First-principles data

With r2SCAN+rVV10, we obtain for CuCdZnTe₃ (space group C2/m, monoclinic) a density of 6.17 g/cm³, an energy above competing phases of 96 meV/atom, a cohesive energy of 2.72 eV/atom and a states at Fermi level of 0.38 per eV per atom.